First-principles data

## B on C's site with added H near the interface of SiO2 on 4H-SiC(11-20), 2.2 Å into the 4H-SiC from interface 1
hybrid DFT (HSE06) results
remark: one site in one model; includes a wider rearrangement of the stack; the passivant doesn't stay bonded at the defect; its depth differs with its charge; not checked against measurements
binding energy of H (positive for bound) referenced to the H interstitial 6.8 Å deep in 4H-SiC, E$_F$ at the valence-band maximum of 4H-SiC: 0.84 eV